Calculated properties

At the HSE06 (partly with r²SCAN force constants) + T-matrix and Boltzmann transport level, O at the C position (O_C) in 3C-silicon carbide (1E20 defects/cc, defect charge +2, free-carrier scattering off) (remark: the same calculation in r2SCAN missed its lab check on dopants that give free carriers; the defect's scattering is probably a little low) shows a mean phonon-defect scattering rate from the force-constant change alone (2 THz) of 0.14 ns⁻¹, a mean phonon-defect scattering rate from the force-constant change alone (3 THz) of 0.96 ns⁻¹, a mean phonon-defect scattering rate from the force-constant change alone (4 THz) of 4.9 ns⁻¹, a mean phonon-defect scattering rate from the force-constant change alone (6 THz) of 210 ns⁻¹, a mean phonon-defect scattering rate from the force-constant change alone (8 THz) of 68 ns⁻¹ and a mean phonon-defect scattering rate from the force-constant change alone (12 THz) of 93 ns⁻¹.
At the HSE06 (partly with r²SCAN force constants) + T-matrix and Boltzmann transport level, Se at the N position (Se_N) in aluminum nitride (1E20 defects/cc, defect charge -1, free-carrier scattering off) (remark: the same calculation in r2SCAN missed its lab check on dopants that give free carriers; the defect's scattering is probably a little low) shows a mean phonon-defect scattering rate from the force-constant change alone (2 THz) of 0.54 ns⁻¹, a mean phonon-defect scattering rate from the force-constant change alone (3 THz) of 2.9 ns⁻¹, a mean phonon-defect scattering rate from the force-constant change alone (4 THz) of 11 ns⁻¹, a mean phonon-defect scattering rate from the force-constant change alone (6 THz) of 130 ns⁻¹, a mean phonon-defect scattering rate from the force-constant change alone (8 THz) of 170 ns⁻¹ and a mean phonon-defect scattering rate from the force-constant change alone (12 THz) of 140 ns⁻¹.
According to HSE06 (partly with r²SCAN force constants) + T-matrix and Boltzmann transport, Sn on Ga's site in zinc-blende GaSb (space group F-43m) (charge +1, no free-carrier scattering, 1e20 defects/cm³) (remark: the same calculation in r2SCAN missed its lab check on dopants that give free carriers; the defect's scattering is probably a little low) has a mean phonon-defect scattering rate from the force-constant change alone (0.5 THz) of 0.0040 ns⁻¹, a mean phonon-defect scattering rate from the force-constant change alone (1 THz) of 0.092 ns⁻¹, a mean phonon-defect scattering rate from the force-constant change alone (1.5 THz) of 2.1 ns⁻¹, a mean phonon-defect scattering rate from the force-constant change alone (2 THz) of 12 ns⁻¹ and a mean phonon-defect scattering rate from the force-constant change alone (3 THz) of 0.62 ns⁻¹.
At the r²SCAN + T-matrix and Boltzmann transport level, Sb at the B position (Sb_B) in cubic boron arsenide (q = +1, 1 unpaired spin, defect density 1e20 cm⁻³, without phonon-carrier scattering) (remark: this method missed its lab check on dopants that give free carriers; leaves out scattering by the defect's spin or reorientation) shows a mean phonon-defect scattering rate from the force-constant change alone (1.5 THz) of 3.9 ns⁻¹, a mean phonon-defect scattering rate from the force-constant change alone (2 THz) of 91 ns⁻¹, a mean phonon-defect scattering rate from the force-constant change alone (3 THz) of 100 ns⁻¹, a mean phonon-defect scattering rate from the force-constant change alone (4 THz) of 59 ns⁻¹, a mean phonon-defect scattering rate from the force-constant change alone (6 THz) of 63 ns⁻¹ and a mean phonon-defect scattering rate from the force-constant change alone (8 THz) of 50 ns⁻¹.
At the r²SCAN + T-matrix and Boltzmann transport level, interstitial Fe in rutile SnO2 (space group P42/mnm) (charge +3, 5 unpaired electrons, no free-carrier scattering, 1e20 defects/cm³) (remark: this method missed its lab check on dopants that give free carriers; the defect's scattering is probably a little low; leaves out scattering by the defect's spin or reorientation) shows a mean phonon-defect scattering rate from the force-constant change alone (1.5 THz) of 5.5 ns⁻¹, a mean phonon-defect scattering rate from the force-constant change alone (2 THz) of 24 ns⁻¹, a mean phonon-defect scattering rate from the force-constant change alone (3 THz) of 130 ns⁻¹, a mean phonon-defect scattering rate from the force-constant change alone (4 THz) of 140 ns⁻¹, a mean phonon-defect scattering rate from the force-constant change alone (6 THz) of 150 ns⁻¹ and a mean phonon-defect scattering rate from the force-constant change alone (8 THz) of 170 ns⁻¹.
At the PBEsol (partly with r²SCAN force constants) + T-matrix and Boltzmann transport level, W at an interstitial site (W_i) in zincblende Ge0.5Si0.5 (ordered host, 1×10²⁰ defects per cm³ in charge state 0) (remark: the same calculation in r2SCAN missed its lab check; from a small supercell, whose images affect the defect strongly; the real, disordered material conducts heat much less well; the force constants are rough) shows a mean phonon-defect scattering rate from the force-constant change alone (0.5 THz) of 0.010 ns⁻¹, a mean phonon-defect scattering rate from the force-constant change alone (1 THz) of 0.23 ns⁻¹, a mean phonon-defect scattering rate from the force-constant change alone (1.5 THz) of 2.8 ns⁻¹, a mean phonon-defect scattering rate from the force-constant change alone (2 THz) of 92 ns⁻¹, a mean phonon-defect scattering rate from the force-constant change alone (3 THz) of 110 ns⁻¹ and a mean phonon-defect scattering rate from the force-constant change alone (4 THz) of 120 ns⁻¹.
At the HSE06 (partly with r²SCAN force constants) + T-matrix and Boltzmann transport level, Pt at the Ga position (Pt_Ga) in gallium arsenide (1E20 defects/cc, defect charge -1, free-carrier scattering off) (remark: the same calculation in r2SCAN missed its lab check on dopants that give free carriers; the defect's scattering is probably a little low; rough, as its electronic state depends on the k-points; the force constants are rough) shows a mean phonon-defect scattering rate from the force-constant change alone (0.5 THz) of 0.076 ns⁻¹, a mean phonon-defect scattering rate from the force-constant change alone (1 THz) of 1.9 ns⁻¹, a mean phonon-defect scattering rate from the force-constant change alone (1.5 THz) of 41 ns⁻¹, a mean phonon-defect scattering rate from the force-constant change alone (2 THz) of 82 ns⁻¹, a mean phonon-defect scattering rate from the force-constant change alone (3 THz) of 55 ns⁻¹ and a mean phonon-defect scattering rate from the force-constant change alone (4 THz) of 10 ns⁻¹.
According to PBEsol (partly with r²SCAN force constants) + T-matrix and Boltzmann transport, interstitial H in MgO (space group Fm-3m) (charge -1, no free-carrier scattering, 1e20 defects/cm³) (remark: the same calculation in r2SCAN missed its lab check on dopants that give free carriers; the defect's scattering is probably a little low) has a mean phonon-defect scattering rate from the force-constant change alone (2 THz) of 8.0 ns⁻¹, a mean phonon-defect scattering rate from the force-constant change alone (3 THz) of 48 ns⁻¹, a mean phonon-defect scattering rate from the force-constant change alone (4 THz) of 130 ns⁻¹, a mean phonon-defect scattering rate from the force-constant change alone (6 THz) of 280 ns⁻¹, a mean phonon-defect scattering rate from the force-constant change alone (8 THz) of 130 ns⁻¹ and a mean phonon-defect scattering rate from the force-constant change alone (12 THz) of 150 ns⁻¹.
At the PBEsol (partly with r²SCAN force constants) + T-matrix and Boltzmann transport level, Co on Al's site in zinc-blende AlAs (space group F-43m) (charge -1, 3 unpaired electrons, no free-carrier scattering, 1e20 defects/cm³) (remark: the same calculation in r2SCAN missed its lab check on dopants that give free carriers; the defect's scattering is probably a little low; leaves out scattering by the defect's spin or reorientation) shows a mean phonon-defect scattering rate from the force-constant change alone (0.5 THz) of 0.0047 ns⁻¹, a mean phonon-defect scattering rate from the force-constant change alone (1 THz) of 0.096 ns⁻¹, a mean phonon-defect scattering rate from the force-constant change alone (1.5 THz) of 0.64 ns⁻¹, a mean phonon-defect scattering rate from the force-constant change alone (2 THz) of 3.1 ns⁻¹, a mean phonon-defect scattering rate from the force-constant change alone (3 THz) of 14 ns⁻¹ and a mean phonon-defect scattering rate from the force-constant change alone (4 THz) of 22 ns⁻¹.
According to HSE06 (partly with r²SCAN force constants) + T-matrix and Boltzmann transport, P at the B position (P_B) in cubic boron nitride (1E20 defects/cc, defect charge +2, free-carrier scattering off) (remark: the same calculation in r2SCAN missed its lab check on dopants that give free carriers; the defect's scattering is probably a little low) has a mean phonon-defect scattering rate from the force-constant change alone (3 THz) of 0.010 ns⁻¹, a mean phonon-defect scattering rate from the force-constant change alone (4 THz) of 0.036 ns⁻¹, a mean phonon-defect scattering rate from the force-constant change alone (6 THz) of 0.21 ns⁻¹, a mean phonon-defect scattering rate from the force-constant change alone (8 THz) of 0.72 ns⁻¹, a mean phonon-defect scattering rate from the force-constant change alone (12 THz) of 3.2 ns⁻¹ and a mean phonon-defect scattering rate from the force-constant change alone (16 THz) of 14 ns⁻¹.
According to r²SCAN + T-matrix and Boltzmann transport, H at the O position (H_O) in zinc oxide (1E20 defects/cc, defect charge +1, free-carrier scattering off) (remark: this method missed its lab check on dopants that give free carriers; the defect's scattering is probably a little low; rough, as an atom is too loosely held to be harmonic) has a mean phonon-defect scattering rate from the force-constant change alone (1.5 THz) of 13 ns⁻¹, a mean phonon-defect scattering rate from the force-constant change alone (2 THz) of 94 ns⁻¹, a mean phonon-defect scattering rate from the force-constant change alone (3 THz) of 39 ns⁻¹ and a mean phonon-defect scattering rate from the force-constant change alone (4 THz) of 52 ns⁻¹.
At the PBEsol (partly with r²SCAN force constants) + T-matrix and Boltzmann transport level, Zr on Zn's site in ZnInGaO4 (space group R3m) (ordered model, charge +2, no free-carrier scattering, 1e20 defects/cm³) (remark: the same calculation in r2SCAN missed its lab check on dopants that give free carriers; the defect's scattering is probably a little low; the real, disordered material conducts heat much less well) shows a mean phonon-defect scattering rate from the force-constant change alone (0.5 THz) of 0.016 ns⁻¹, a mean phonon-defect scattering rate from the force-constant change alone (1 THz) of 0.23 ns⁻¹, a mean phonon-defect scattering rate from the force-constant change alone (1.5 THz) of 1.4 ns⁻¹, a mean phonon-defect scattering rate from the force-constant change alone (2 THz) of 8.0 ns⁻¹, a mean phonon-defect scattering rate from the force-constant change alone (3 THz) of 26 ns⁻¹ and a mean phonon-defect scattering rate from the force-constant change alone (4 THz) of 33 ns⁻¹.